Calculated properties

Within r²SCAN+rVV10, the reaction Si-N-H* + Si2Cl6 → Si-N-Si(SiCl3)Cl2* + HCl (next cycle's ligand exchange; following N-H* + SiCl4 → N-SiCl3* + HCl and then N-SiCl3* + NH3 → N-SiCl2(NH2)* + HCl and then N-SiCl2(NH2)* + NH3 → N-SiCl(NH2)2* + HCl and then N-SiCl(NH2)2* + NH3 → N-Si(NH2)3* + HCl; the grafted Si is bonded to one NH of the surface; SiCl3 = trichlorosilyl) on β-Si$_{3}$N$_{4}$(0001) surface with 6.0 NH$_{2}$/nm² and 6.0 NH/nm² (A$_{cell}$ = 1.50 nm²) (remark: this method missed its lab check on barriers) is found to have an activation barrier (from the adsorbed state) of 0.35 eV, a transition-state energy (relative to the separated reactants) of -0.67 eV, a reverse barrier (from the adsorbed products) of 0.09 eV and an overall barrier (largest rise from any state to a later one, desorption included) of 0.69 eV. A surface Co atom (bonded to 9 Co, and to Ga of the adsorbate; 0.2 Å above the adsorbate-free surface's top heavy atom; one of 3 alike) beside intact adsorbed GaEt3 on adsorbate-free Co (0001) facet (θ = 1.19 nm⁻²) was studied in r²SCAN ΔSCF on r²SCAN+rVV10 geometries (remark: its lab check passed, but had no case like this; its calibration, in a metal, may not carry over; at best metastable, as a reacted form is lower; about the mean of a spin-split line), where its core-level Co 2p3/2 binding energy (from the Fermi level, calibrated to one measured line) equals 778.30 eV. rhenium grain boundary diffusion in fcc iridium at the Σ9 (221)[1$\bar{1}$0] symmetric tilt GB was studied in r2SCAN (remark: this method missed its lab check; not relaxed in its magnetic state), where its segregation energy from its most stable site in bulk Ir (negative if bound) equals -0.14 eV. Within LAK on r²SCAN geometries, an O atom (neighbours Ga at 1.84 Å (which has 2 O), Ga at 1.94 Å (5 O), In at 2.18 Å (6 O); 2.68 Å from the defect) at an O vacancy holding one H (charge 0; as H on metal; the missing O was bonded to 1 In, 1 Ga and 1 Zn; nearest metals Ga at 1.3 Å, Zn at 2.2 Å, In at 2.3 Å, In at 3.1 Å and Ga at 3.5 Å) in a-InGaZnO$_{4}$ cooled at a rate of 270 × 10¹² K/s (remark: not checked against measurements; a learned potential made the glass; it may ionize in a larger cell; this form is never the stable one in HSE06) is found to have an isotropic ¹⁷O hyperfine coupling of -49.0 MHz, a principal ¹⁷O hyperfine value (smallest in size) of -36.0 MHz, a principal ¹⁷O hyperfine value (middle in size) of -36.6 MHz and a principal ¹⁷O hyperfine value (largest in size) of -74.5 MHz. [Bi(C$_{2}$H$_{7}$O$_{7}$P$_{2}$)(H$_{2}$O)$_{7}$]²⁺(aq) (dodecahedral, singlet, ligand bound by 1 phosphoryl O, protonated at alcohol O and phosphoryl O ×3; ligand, in any protonation state: 1-hydroxyethane-1,1-diphosphonate) was studied in B3LYP-D4/C-PCM with no outer waters, where its bond length from Bi to the ligand's phosphoryl O equals 2.342 Å, its shortest bond length from Bi to water equals 2.478 Å and its longest bond length from Bi to water equals 2.604 Å. Within r²SCAN on r²SCAN+rVV10 geometries, a Si atom (in Cl3Si; bonded to 3 Cl, and to Si of the surface) of the adsorbed product of the step SiCl3* → SiCl2* + Cl* (earlier: Si2Cl6 dissociates at its bond to SiCl3; SiCl3 = trichlorosilyl) on clean Si(100)-p(2×2) with buckled dimers (θ = 0.85 nm⁻²) (remark: the product may have lower forms) is found to have a Bader charge of Si (ground state) of 1.94 e, a Bader charge of Si (with the core hole, counting its charge) of 1.32 e and an adsorbate's gain of Bader electrons with the core hole (which overstates the charge transfer) of 0.59. The reaction O-H* + B(OEt)3 → O-B(OEt)2* + EtOH (first ligand exchange) on hydroxylated α-Al$_{2}$O$_{3}$ (0001) with a bridging OH density of 15.3 nm⁻² (A$_{cell}$ = 1.37 nm²) was studied in rev-vdW-DF2//r²SCAN+rVV10 (remark: r2SCAN+rVV10 missed its lab check on barriers), where its activation barrier (from the adsorbed state) equals 0.46 eV, its transition-state energy (relative to the separated reactants) equals -0.47 eV, its reverse barrier (from the adsorbed products) equals 0.51 eV and its overall barrier (largest rise from any state to a later one, desorption included) equals 0.79 eV. CH$_{3}$OH* → CH$_{3}$O* + H* on Ru(0001) at a MeCp precoverage of 1.9 nm⁻² (slab cell with a surface area of 1.59 nm²) was studied in rev-vdW-DF2 (remark: this method missed its lab check on clean surfaces' barriers; any barrier to entering the layer is left out), where its energy of the transition state relative to the gas-phase reactant equals 0.00 eV. Within DD-PBE0 on HSE06 geometries, La replacing Zr neighboring Ta replacing Hf in hafnium zirconium oxide HfZrO$_{4}$ (Pc, No. 7) (polar orthorhombic phase, Hf and Zr in alternate (001) planes, charge -1, spin 1/2, about C1 symmetry, nucleus: Hf with 7 O at 2.05 to 2.26 Å, 3.83 Å from the atom with the most spin) is found to have a net spin on the atom (in its Voronoi cell) of 0.004 electrons. the oxidative attack of H$_{2}$O$_{2}$ on the Ge–Si bond of the Ge(OH)F$_{2}$–SiH$_{3}$ cluster model of SiGe in water (extra explicit H2O: 3, etchant: 1 mol/L, reaction type: multistep oxidation) was studied in LC-ωPBE-D3(BJ)/SMD//B3LYP-D4 (remark: this method missed its lab check; in ωB97M-V/SMD it lies below a neighboring minimum, so is no barrier from that side), where its Gibbs energy of the second transition state relative to the separated reactants (H transfer, 25 °C) equals -4.6 kJ/mol. PtAl2 (Fm-3m) (fluorite-type structure, in biaxial tension in (100), equal strains in the plane, free along its normal) was studied in r2SCAN (remark: past the first instability in r2SCAN), where its volume change (at 24% biaxial strain) equals 32.5 %, its volume change (at 26% biaxial strain) equals 36.1 %, its volume change (at 28% biaxial strain) equals 39.9 % and its volume change (at 30% biaxial strain) equals 43.7 %. The band of the Si-O stretch of O bonded to Hf and Si (mixed with the Hf-O stretch of O bonded to Hf and Si; one mode per cell) at the reacting site after the step O-H* + HfCp2Cl2 → O-Hf(C5H5)2Cl* + HCl on SiO$_{2}$(101) (α-cristobalite, 4.9 single silanols/nm²) (1.6 nm² per periodic cell) was studied in rev-vdW-DF2 (remark: not checked against measurements; the product may have lower forms), where its infrared intensity (per cell, field normal to the surface) equals 490 km/mol.